Simulation summary

When the reaction Ti(CH3CH(CH3)O)4(NH2)* + H* → Ti(CH3CH(CH3)O)3(NH2)* + CH3CH(CH3)OH* on N/Ti-terminated TiN(100) is calculated with harmonic transition-state theory on r²SCAN+rVV10//rev-vdW-DF2 (remark: the same calculation in rev-vdW-DF2 missed its lab check on barriers; the saddle is only one stage's, and another may be higher; the barrier may be too low, as DFT didn't follow the whole path; DFT didn't follow the whole path), the log10(k_f/s⁻¹) at 200 °C, per site at unit coverages is -6.3, the log10(k_f/s⁻¹) at 300 °C, per site at unit coverages is -2.8, the log10(k_f/s⁻¹) at 400 °C, per site at unit coverages is -0.3 and the log10 of the backward rate constant in site⁻¹ s⁻¹ at 300 °C and unit coverages is 2.4. When CH2CHCCH* → CH2CHCC* + H* on Cu(111) is calculated with harmonic transition-state theory on RPBE//rev-vdW-DF2, the log10 k_fwd (s⁻¹) at 200 °C is 1.6, the log10 k_fwd (s⁻¹) at 300 °C is 3.9, the log10 k_fwd (s⁻¹) at 400 °C is 5.6, the log10 of the backward rate constant in site⁻¹ s⁻¹ at 300 °C and unit coverages is 4.7 and the log10 of the reactive sticking probability at 300 °C is -10.4. When EtCp–SiI3 bond cleavage in adsorbed cyclo[C(CH2CH3)(SiI3)CHCHCHCH] on Si-terminated CoSi2(111) (both fragments adsorbed) is calculated with harmonic transition-state theory on optB88-vdW//rev-vdW-DF2 (remark: the same calculation in rev-vdW-DF2 missed its lab check on barriers), the log10 k_fwd (s⁻¹) at 200 °C is 3.2, the log10 k_fwd (s⁻¹) at 300 °C is 4.8, the log10 k_fwd (s⁻¹) at 400 °C is 5.9, the log10 of the backward rate constant in site⁻¹ s⁻¹ at 300 °C and unit coverages is -4.7 and the log10 of the reactive sticking probability at 300 °C is -5.7. When OH* dissociation to H* and O* on the Pt(111) surface is calculated with harmonic transition-state theory on r²SCAN+rVV10//rev-vdW-DF2 (remark: the same calculation in rev-vdW-DF2 missed its lab check on barriers), the log10 k_fwd (s⁻¹) at 200 °C is 3.2, the log10 k_fwd (s⁻¹) at 300 °C is 4.9, the log10 k_fwd (s⁻¹) at 400 °C is 6.1 and the log10 of the backward rate constant in site⁻¹ s⁻¹ at 300 °C and unit coverages is 2.6. We ran harmonic transition-state theory on rev-vdW-DF2 on the reaction Ru(EtCp)2* + H* → Ru(EtCp)* + EtCpH* on Ru/Si-terminated CsCl-type RuSi(110) (EtCpH: 1-ethylcyclopentadiene) (remark: this method missed its lab check on barriers; the path may rise further; only an estimate, as no saddle converged) and found that its log10(k_f/s⁻¹) at 200 °C, per site at unit coverages is 7.2, its log10(k_f/s⁻¹) at 300 °C, per site at unit coverages is 8.0, its log10(k_f/s⁻¹) at 400 °C, per site at unit coverages is 8.7 and its log10 of the backward rate constant in site⁻¹ s⁻¹ at 300 °C and unit coverages is 0.5. When the carbon-depositing step COH* → OH* + C* on aluminum-terminated RuAl(100) is calculated with harmonic transition-state theory on RPBE//rev-vdW-DF2, the log10 k_fwd (s⁻¹) at 200 °C is 12.9, the log10 k_fwd (s⁻¹) at 300 °C is 12.9, the log10 k_fwd (s⁻¹) at 400 °C is 12.9 and the log10 of the backward rate constant in site⁻¹ s⁻¹ at 300 °C and unit coverages is -1.4. We ran harmonic transition-state theory on r²SCAN+rVV10//rev-vdW-DF2 on the reaction WHCp2* → WH(Cp)* + (Cp)* on W(110) (remark: the same calculation in rev-vdW-DF2 missed its lab check on barriers) and found that its log10 k_fwd (s⁻¹) at 200 °C is 9.9, its log10 k_fwd (s⁻¹) at 300 °C is 10.4, its log10 k_fwd (s⁻¹) at 400 °C is 10.7 and its log10 of the backward rate constant in site⁻¹ s⁻¹ at 300 °C and unit coverages is 6.6. When the reaction acac* + HCOOH* → Hacac* + HCOO* on Mo(111) (Hacac: acetylacetone (enol), acac: acetylacetonate) is calculated with harmonic transition-state theory on r²SCAN+rVV10//rev-vdW-DF2 (remark: the same calculation in rev-vdW-DF2 missed its lab check on barriers), the log10(k_f/s⁻¹) at 200 °C, per site at unit coverages is 5.0, the log10(k_f/s⁻¹) at 300 °C, per site at unit coverages is 6.3, the log10(k_f/s⁻¹) at 400 °C, per site at unit coverages is 7.2 and the log10 of the backward rate constant in site⁻¹ s⁻¹ at 300 °C and unit coverages is 6.4. When CHOH(ads) → COH(ads) + H(ads) on ε-TaN(10-11) (N termination) is calculated with harmonic transition-state theory on r²SCAN+rVV10//rev-vdW-DF2 (remark: the same calculation in rev-vdW-DF2 missed its lab check on barriers), the log10 k_fwd (s⁻¹) at 200 °C is 6.5, the log10 k_fwd (s⁻¹) at 300 °C is 7.8, the log10 k_fwd (s⁻¹) at 400 °C is 8.6 and the log10 of the backward rate constant in site⁻¹ s⁻¹ at 300 °C and unit coverages is 2.9. When the reaction CCCC* → 2 C2* on Ni-terminated δ-Ni2Si(100) (axes b < a < c) is calculated with harmonic transition-state theory on rev-vdW-DF2 (remark: this method missed its lab check on barriers), the log10 k_fwd (s⁻¹) at 200 °C is 2.1, the log10 k_fwd (s⁻¹) at 300 °C is 3.8, the log10 k_fwd (s⁻¹) at 400 °C is 5.1 and the log10 of the backward rate constant in site⁻¹ s⁻¹ at 300 °C and unit coverages is 1.9. We ran harmonic transition-state theory on RPBE//rev-vdW-DF2 on the splitting of surface-bound SiH3N(CH3)2 into adsorbed SiH2N(CH3)2 and one hydrogen adatom on the silicon-terminated (112) face of tetragonal MoSi2 precovered with 12.1 oxygen atoms per square nanometer (1.24 nm² cell) (remark: the surface itself rearranges; the layer has a lower arrangement that the search missed; may include a further rebuilding of the surface; may be too fast, as any rise to the separated fragments isn't counted) and found that its log10 k_fwd (s⁻¹) at 200 °C is 2.7, its log10 k_fwd (s⁻¹) at 300 °C is 4.6 and its log10 k_fwd (s⁻¹) at 400 °C is 6.0. We ran harmonic transition-state theory on r²SCAN+rVV10//rev-vdW-DF2 on the reaction cyclo[CH(Si)CHCHCHCH]* → (Cp)* + Si* on Si-terminated C54-TiSi2(111) (remark: the same calculation in rev-vdW-DF2 missed its lab check on barriers; the surface itself rearranges) and found that its log10 k_fwd (s⁻¹) at 200 °C is 11.1, its log10 k_fwd (s⁻¹) at 300 °C is 11.7, its log10 k_fwd (s⁻¹) at 400 °C is 12.1 and its log10 of the backward rate constant in site⁻¹ s⁻¹ at 300 °C and unit coverages is 9.1. When the reaction Ru(PhEt)(chd)* → Ru(PhEt)* + chd* on Ru(0001) precovered with 7.5 NH per nm² (1.59 nm² cell, PhEt: ethylbenzene, chd: 1,3-cyclohexadiene) is calculated with harmonic transition-state theory on r²SCAN+rVV10//rev-vdW-DF2 (remark: the same calculation in rev-vdW-DF2 missed its lab check on clean surfaces' barriers; DFT didn't follow the whole path; may be too fast, as any rise to the separated fragments isn't counted), the log10 k_fwd (s⁻¹) at 200 °C is -9.3, the log10 k_fwd (s⁻¹) at 300 °C is -5.4, the log10 k_fwd (s⁻¹) at 400 °C is -2.7 and the log10 of the reactive sticking coefficient at 300 °C, neglecting site blocking by the layer is -13.4. We ran harmonic transition-state theory on RPBE//rev-vdW-DF2 on the reaction Ir(cyclo[CCH2CH2CHCHCH2CH2CH])(EtCp)* → Ir(EtCp)* + cyclo[CCH2CH2CHCHCH2CH2CH]* on Si-terminated IrSi(011) (axes b < a < c) (remark: the path may rise further; the barrier may be far too high, as the path may not begin at the reactant's lowest pose; only an estimate, as no saddle converged) and found that its log10 k_fwd (s⁻¹) at 200 °C is 5.7, its log10 k_fwd (s⁻¹) at 300 °C is 7.3, its log10 k_fwd (s⁻¹) at 400 °C is 8.5 and its log10 of the backward rate constant in site⁻¹ s⁻¹ at 300 °C and unit coverages is -3.1. We ran harmonic transition-state theory on optB88-vdW//rev-vdW-DF2 on the reaction CN* → C* + N* on Ni/Si-terminated NiSi(010) (axes b < a < c) (remark: the same calculation in rev-vdW-DF2 missed its lab check on barriers) and found that its log10 k_fwd (s⁻¹) at 200 °C is -5.9, its log10 k_fwd (s⁻¹) at 300 °C is -2.6, its log10 k_fwd (s⁻¹) at 400 °C is -0.3 and its log10 of the backward rate constant in site⁻¹ s⁻¹ at 300 °C and unit coverages is -6.5. We ran harmonic transition-state theory on optB88-vdW//rev-vdW-DF2 on the reaction CCHCHCCHO* + O* → CCHCHCCO* + OH* on Rh(211) (remark: the same calculation in rev-vdW-DF2 missed its lab check on barriers) and found that its log10(k_f/s⁻¹) at 200 °C, per site at unit coverages is -1.7, its log10(k_f/s⁻¹) at 300 °C, per site at unit coverages is 0.9, its log10(k_f/s⁻¹) at 400 °C, per site at unit coverages is 2.8 and its log10 of the backward rate constant in site⁻¹ s⁻¹ at 300 °C and unit coverages is -1.4. When AlBr* dissociation to Al* and Br* on Al-terminated Al3Ta(110) is calculated with harmonic transition-state theory on optB88-vdW//rev-vdW-DF2 (remark: the same calculation in rev-vdW-DF2 missed its lab check on barriers; the surface itself rearranges; the saddle is mainly another motion than the bond's breaking), the log10 k_fwd (s⁻¹) at 200 °C is 11.3, the log10 k_fwd (s⁻¹) at 300 °C is 11.5 and the log10 k_fwd (s⁻¹) at 400 °C is 11.7. We ran harmonic transition-state theory on r²SCAN+rVV10//rev-vdW-DF2 on the reaction CCCC* → CCC* + C* on Si-terminated NbSi2(10-12) (remark: the same calculation in rev-vdW-DF2 missed its lab check on barriers; the surface itself rearranges) and found that its log10 k_fwd (s⁻¹) at 200 °C is -3.5, its log10 k_fwd (s⁻¹) at 300 °C is -0.5 and its log10 k_fwd (s⁻¹) at 400 °C is 1.6. We ran harmonic transition-state theory on r²SCAN+rVV10//rev-vdW-DF2 on the decomposition of chemisorbed or physisorbed AlH2 to surface-bound AlH and H on Al/Rh-terminated RhAl(110) (remark: the same calculation in rev-vdW-DF2 missed its lab check on barriers) and found that its log10 k_fwd (s⁻¹) at 200 °C is 13.0, its log10 k_fwd (s⁻¹) at 300 °C is 13.0, its log10 k_fwd (s⁻¹) at 400 °C is 13.1 and its log10 of the backward rate constant in site⁻¹ s⁻¹ at 300 °C and unit coverages is 12.7. We ran harmonic transition-state theory on RPBE//rev-vdW-DF2 on the carbon-depositing step CHC* → CH* + C* on silicon-terminated Mo3Si(110) and found that its log10 k_fwd (s⁻¹) at 200 °C is -2.0, its log10 k_fwd (s⁻¹) at 300 °C is 0.7, its log10 k_fwd (s⁻¹) at 400 °C is 2.6 and its log10 of the backward rate constant in site⁻¹ s⁻¹ at 300 °C and unit coverages is 7.2. We ran harmonic transition-state theory on optB88-vdW//rev-vdW-DF2 on PFO* → PF* + O* on Ir(111) (remark: the same calculation in rev-vdW-DF2 missed its lab check on barriers) and found that its log10 k_fwd (s⁻¹) at 200 °C is -3.9, its log10 k_fwd (s⁻¹) at 300 °C is -0.9, its log10 k_fwd (s⁻¹) at 400 °C is 1.1 and its log10 of the backward rate constant in site⁻¹ s⁻¹ at 300 °C and unit coverages is 2.2. When the reaction of adsorbed RhF6 with adsorbed H to form adsorbed RhF5 and HF on silicon-terminated RhSi(011) (MnP-type structure with b < a < c) is calculated with harmonic transition-state theory on rev-vdW-DF2 (remark: this method missed its lab check on barriers; only an estimate, as no saddle converged; further bonds break past the saddle), the log10(k_f/s⁻¹) at 200 °C, per site at unit coverages is 1.0, the log10(k_f/s⁻¹) at 300 °C, per site at unit coverages is 3.2, the log10(k_f/s⁻¹) at 400 °C, per site at unit coverages is 4.7 and the log10 of the backward rate constant in site⁻¹ s⁻¹ at 300 °C and unit coverages is -8.2. When the decomposition of the SiO adsorbate to O and Si adatoms on silicon-terminated tetragonal WSi2(112) is calculated with harmonic transition-state theory on RPBE//rev-vdW-DF2, the log10 k_fwd (s⁻¹) at 200 °C is 7.8, the log10 k_fwd (s⁻¹) at 300 °C is 8.6, the log10 k_fwd (s⁻¹) at 400 °C is 9.2 and the log10 of the reactive sticking probability at 300 °C is 0.0. When the elementary step TiBr4* + AlH2* → AlH2Br* + TiBr3* on the Al-terminated (110) surface of γ-TiAl is calculated with harmonic transition-state theory on rev-vdW-DF2 (remark: this method missed its lab check on barriers), the log10(k_f/s⁻¹) at 200 °C, per site at unit coverages is 9.8, the log10(k_f/s⁻¹) at 300 °C, per site at unit coverages is 10.3 and the log10(k_f/s⁻¹) at 400 °C, per site at unit coverages is 10.7.